| formula | symmetry | system | functional | remark | result |
|---|---|---|---|---|---|
| tetragonal copper cadmium germanium selenide | - | under biaxial strain of +2% in the (001) plane | r²SCAN | - | V/N 23.4 A^3/atom |
| C₄H₇BrINTe₂ | Cc | P = 9 GPa | r2SCAN+D4 | - | V/N 11.9 A^3/atom |
| Al₃B₃N₃SbP₂ | P31m | under biaxial strain of +1.5% in the (0001) plane | HSE06 | - | V/N 12.6 A^3/atom |
| molybdenum triboride | R3̄m | at the lattice parameters of CrB₃ | GGA-PBEsol | - | calculated band-gap energy 0.00 eV |
| C4H2N2O4 | P21/c | at 4.5 GPa | HSE06+D3(BJ) | - | calculated minimum direct band gap 3.632 eV |
| Ga₂Al₃As₄Sb | Imm2 | - | GGA-PBEsol | - | V/N 24.0 A^3/atom |
| YTi₃N₄ | P6₃/mmc | - | HSE12s | - | calculated band-gap energy 0.00 eV |
| Mn₃CoSn₄ | P4/mmm | - | SOGGA | - | density of states within about 0.2 eV of the Fermi energy 0.735 states/eV per atom; spin polarization around the Fermi energy -26.96 %; largest on-site spin moment 2.974 μB; magnetocrystalline anisotropy energy (positive for an easy axis) -0.029 meV/atom; magnetocrystalline anisotropy energy per unit volume (positive values favor an easy axis) -0.284 MJ/m³; orbital magnetic moment of the most magnetic element 0.040 μB |
| Mn₂CoSi | I4/mmm | - | GGA-PBEsol | doubtful | Voigt–Reuss–Hill shear modulus 116.2 GPa; modulus of elasticity (Hill average) 298.2 GPa; elastic tensor component C11 414.3 GPa; elastic tensor component C12 102.5 GPa; elastic tensor component C13 179.1 GPa; elastic tensor component C33 313.7 GPa |
| Ti₅Ir | C2/m | - | GGA-PBEsol | - | density of states within about 0.2 eV of the Fermi energy 1.429 states/eV per atom; Voigt–Reuss–Hill shear modulus 64.61 GPa; modulus of elasticity (Hill average) 168.9 GPa; Voigt-Reuss-Hill Poisson ratio ν_VRH 0.307; longitudinal sound velocity v_l (polycrystalline) 5.523 km/s; isotropic aggregate V_S 2.915 km/s |
| Nb₂Ga | I4/mmm | - | HISS | - | V/N 16.9 A^3/atom |
| Heusler NbCo₂Al | - | -0.5% [001] uniaxial strain | GGA-PBEsol | - | calculated density 7.734 g/cm^3; nearest-neighbor distance averaged over all atoms 2.550 Å; shortest Al–X distance (X in the first shell) 2.550 Å; d_max from Al to its first coordination shell 2.550 Å; average lateral strain 0.171 % |